Simulation summary

At the r²SCAN+rVV10 level, Cu(100) with 25% of its top-layer atoms replaced by Ir (remark: the added element's arrangement is assumed) shows a d-band center position of Cu in the first atomic layer, with EF as zero of -2.37 eV and a d-band center position of Ir in the first atomic layer, with EF as zero of -1.64 eV.